DFT results

La2IrAgAu (space group P4/nmm) / DFT (r2SCAN) / electronic DOS at the Fermi energy 0.55 per eV per atom
AgPtSr2 (space group P4/mmm, No. 123) / DFT (r2SCAN) / electronic DOS at the Fermi energy 0.50 per eV per atom
ScZr2As3 (space group C2/m) / DFT (r2SCAN) / electronic DOS at the Fermi energy 0.35 per eV per atom
Sc4Pt2Ag (space group R-3m) / DFT (r2SCAN) / electronic DOS at the Fermi energy 0.72 per eV per atom
ordered Ni7Ga0.5Al0.5 (space group P4/mmm, No. 123) / DFT (r2SCAN) / electronic DOS at the Fermi energy 1.08 per eV per atom
AlCuPdHf (space group P-6m2, No. 187) / DFT (r2SCAN) / electronic DOS at the Fermi energy 0.53 per eV per atom
Zn5NiSc6 (space group Cmmm, No. 65) / DFT (r2SCAN) / electronic DOS at the Fermi energy 0.64 per eV per atom
Mg2YBa (space group P4/mmm, No. 123) / DFT (r2SCAN) / electronic DOS at the Fermi energy 0.86 per eV per atom
Ag4AlSn (space group P4/mmm) / DFT (r2SCAN) / electronic DOS at the Fermi energy 0.21 per eV per atom
Ba2CuAu6Ga (space group R-3m) / DFT (r2SCAN) / electronic DOS at the Fermi energy 0.37 per eV per atom
TiAmSi3O9 (space group P-6c2, No. 188) / r2SCAN+U / electronic DOS at the Fermi energy 0.32 per eV per atom
MnGeAsO (space group P4/nmm, No. 129) / r2SCAN+rVV10 / electronic DOS at the Fermi energy 0.37 per eV per atom
Mn2LuSi2 (space group I4/mmm, No. 139) / DFT (r2SCAN) / electronic DOS at the Fermi energy 0.37 per eV per atom
MnFe3 (space group P-6m2) / DFT (r2SCAN) / electronic DOS at the Fermi energy 0.81 per eV per atom
In6LaCa (space group P4/mmm, No. 123) / DFT (r2SCAN) / electronic DOS at the Fermi energy 0.54 per eV per atom
PtRh4B2 (space group Ima2, No. 46) / DFT (r2SCAN) / electronic DOS at the Fermi energy 0.99 per eV per atom
Sc2CoSi3 (space group Cm) / DFT (r2SCAN) / electronic DOS at the Fermi energy 0.55 per eV per atom
Ge2SbTe4 (space group C2/m) / r2SCAN+rVV10 / electronic DOS at the Fermi energy 0.36 per eV per atom
Pt9FeTi2 (space group P4/mmm, No. 123) / DFT (r2SCAN) / electronic DOS at the Fermi energy 0.39 per eV per atom
Ba6Ir5O16 (space group Cmce) / DFT (r2SCAN) / electronic DOS at the Fermi energy 0.27 per eV per atom
Al4Ni2Ca (space group Pnma, No. 62) / DFT (r2SCAN) / electronic DOS at the Fermi energy 0.37 per eV per atom
V4Mo2Al3 (space group C2/m) / DFT (r2SCAN) / electronic DOS at the Fermi energy 0.76 per eV per atom
ordered NiGe0.75Si0.25 (space group Pm, No. 6) / DFT (r2SCAN) / electronic DOS at the Fermi energy 0.27 per eV per atom
Ag8Pd4Sr (space group I4/mmm, No. 139) / DFT (r2SCAN) / electronic DOS at the Fermi energy 0.28 per eV per atom
PtNi8 (space group I4/mmm, No. 139) / DFT (r2SCAN) / electronic DOS at the Fermi energy 1.19 per eV per atom
ZnNi4Y (space group Cmmm, No. 65) / DFT (r2SCAN) / electronic DOS at the Fermi energy 0.68 per eV per atom
Mo2La2C3 (space group C2/m, No. 12) / DFT (r2SCAN) / electronic DOS at the Fermi energy 0.32 per eV per atom
Sc4Ag3In2 (space group C2/m) / DFT (r2SCAN) / electronic DOS at the Fermi energy 0.57 per eV per atom
RhRuY2 (space group Fm-3m, No. 225) / DFT (r2SCAN) / electronic DOS at the Fermi energy 0.48 per eV per atom
TiLiTe2 (space group P-3m1, No. 164) / DFT (r2SCAN) / electronic DOS at the Fermi energy 0.30 per eV per atom
CdPd2Pr2 (space group P4/mbm, No. 127) / DFT (r2SCAN) / electronic DOS at the Fermi energy 0.60 per eV per atom
Pd15Bi4Sb (space group P4/mmm) / DFT (r2SCAN) / electronic DOS at the Fermi energy 0.92 per eV per atom